Computed values

With AM05, we obtain for the Rh₃Te₄ (0 0 1) surface (C2/m, no. 12) (11.8 Å film) a density of electronic states g(E) within roughly 0.2 eV on either side of the Fermi level of 0.731 states/eV per atom.
Calculations on the InGaBi₂ (0 0 1) surface (P4̄m2, no. 115) (9.5 Å film) with LDA yield an average nearest-neighbor distance ⟨d_NN⟩ of 2.939 angstrom, a slab thickness between the outermost nuclei of 8.394 angstrom and a minimum distance between any two atoms of 2.917 angstrom.
Calculations on a neutral F vacancy in Y3Si2F (P-4m2) (24-atom cell) with PBEsol yield a density of electronic states g(E) within roughly 0.4 eV on either side of the Fermi level of 0.724 states/eV per atom.
Calculations on P substituting for Se in a sheet of ZrSe2 (12.5% P) with PBE+SOC yield an electron work function of 5.87 eV.
Calculations on the zinc-blende HgSe (1 1 0) surface (8.7 Å film) with HSE06 yield a calculated min. direct gap of 1.279 eV. As measured, bulk HgSe (F-43m) has a band gap of 0.0 eV (zero-gap material).
Calculations on a neutral Ti vacancy (next to 6 N) in Ti₃HfCN₃ (P4/mmm, no. 123) (32-atom cell) with PBE yield an average outward displacement of the defect's nearest neighbors of 0.105 angstrom and a maximum change in position of a host atom of 0.111 angstrom.
With PBEsol, we obtain for MgTbPb (F4̄3m, no. 216) (remark: doubtful) a density of electronic states g(E) within roughly 0.4 eV on either side of the Fermi level of 2.150 states/eV per atom and a spin polarization P close to the Fermi level of -79.10 %.
With LDA, we obtain for C substituting for N (site 2 of 2) in beta-Si₃N₄ (1 in 16) a total magnetization of the cell of 1 μB and a largest atomic spin magnetic moment of 0.651 μB.
Calculations on InS (Fm-3m) with r2SCAN yield a density of electronic states g(E) within roughly 0.4 eV on either side of the Fermi level of 0.424 states/eV per atom.
Calculations on a sheet of MoSTe (R3m) (1 layer) with HSEsol (remark: doubtful) yield an ionization energy of 4.91 eV.
Calculations on the Al₂InGa₃Sb₆ (101̄0) surface (P31m, no. 157) (13.1 Å film) with r2SCAN yield an ionization energy of 4.96 eV.
With PBEsol, we obtain for a neutral As vacancy in In₃AsSb₂ (Cm, no. 8) (under +2.25% of biaxial strain in the (001) plane, 30-atom cell, from the pure elements) (remark: doubtful) an E_f of 2.19 eV.
Calculations on the TaNbAsP (0 1 0) surface (Imm2, no. 44) (6.8 Å film) with PBEsol yield an E_surf of 2.71 J/m^2.
With TPSS, we obtain for a neutral Si vacancy (site 9 of 9) in GeSi₃ (P3m1, no. 156) (36-atom cell) a calculated occupied-unoccupied gap of 0.000 eV.
With r2SCAN+D4, we obtain for LiOH (P4/nmm, no. 129) a calculated band gap E_g of 5.03 eV.
Calculations on Ta substituting for W in WO₃ (Im3̄, no. 204) (1 in 8) with PBEsol (remark: doubtful: it includes the strain energy of another functional's geometry) yield a ΔE_sub of -0.69 eV.
Calculations on the Ga₃AsSb₂ (1 0 0) surface (Imm2, no. 44) (8.6 Å film) with PBE+D3(BJ) (remark: doubtful: it includes the strain energy of another functional's geometry) yield an E_surf of 0.67 J/m^2.
Calculations on a neutral F vacancy (5-fold site) in Suzuki phase Li₆MgF₈ (30-atom cell) with PBEsol yield a total magnetization of the cell of 1 μB and a largest atomic spin magnetic moment of 0.032 μB.
With optB86b-vdW, we obtain for the (110) surface of cristobalite-like GeSe2 (I-42d) (10.2 Å film) (remark: doubtful: it includes the strain energy of another functional's geometry) an E_surf of 0.62 J/m^2.
Calculations on the (010) surface of SnS (Pnma) (6.0 Å film) with PBEsol yield an E_surf of 0.49 J/m^2.
With r2SCAN, we obtain for P substituting for Se in Cd₆S₅Se (P3m1, no. 156) (1 in 4) (remark: doubtful: the moment doesn't fit the electron count, so bands are partly filled on this k-mesh) a total magnetization of the cell of 0.778 μB and a largest atomic spin magnetic moment of 0.240 μB.
Calculations on LaY₃P₄ (I4/mmm, no. 139) with PBE yield a lattice parameter a of 5.777 angstrom and a lattice constant c of 11.52 angstrom.
Calculations on the Pt₂GeSi (0 1 0) surface (Pmc2₁, no. 26) (18.3 Å film) with PBE yield an average nearest-neighbor distance ⟨d_NN⟩ of 2.428 angstrom, a slab thickness between the outermost nuclei of 16.82 angstrom and a minimum distance between any two atoms of 2.340 angstrom.
Calculations on a slab cut parallel to the (0001) plane of VSi₂ (about 11 Å thick, with Mo for the outermost V) with PBEsol (remark: doubtful) yield an electron work function of 4.34 eV.
With AM05, we obtain for Te substituting for Br in a sheet of AuBr (12.5% Te) (remark: doubtful) an electron work function of 5.19 eV.
Calculations on a 2D form of PtTe (R3̄m, no. 166) (2 layers) with LDA yield a density of electronic states g(E) within roughly 0.2 eV on either side of the Fermi level of 0.489 states/eV per atom.
Calculations on the (111) surface of ceria (CeO2) (Fm-3m) (6.3 Å film) with HSEsol yield a CBM depth below vacuum of 3.83 eV. Experiment gives CeO2 (Fm-3m) an electron affinity of 4 eV (from conduction band minimum versus vacuum).
Calculations on the Y₂BiO₂ (1 0 0) surface (I4/mmm, no. 139) (7.8 Å film) with r2SCAN yield an electron work function of 3.29 eV.
With PBE, we obtain for the Ta₂O₅ (0 1 0) surface (Pmmn, no. 59) (19.7 Å film) a CBM depth below vacuum of 4.53 eV. Experiment gives Ta2O5 (phase not stated) an electron affinity of 3.2 eV.
With PET-OMat-S (machine-learned potential), we obtain for a neutral Te self-interstitial in ScTaGe₂Te₂ (P4mm, no. 99) (24-atom cell, from the pure elements) an E_f of 5.90 eV.
With r2SCAN, we obtain for the (100) surface of Si5C2Ge3 (I-4m2) (5.4 Å film) an electron work function of 5.11 eV.
With PBEsol, we obtain for FeSbAs (Pmn2₁, no. 31) (remark: doubtful) a density of electronic states g(E) within roughly 0.2 eV on either side of the Fermi level of 0.376 states/eV per atom.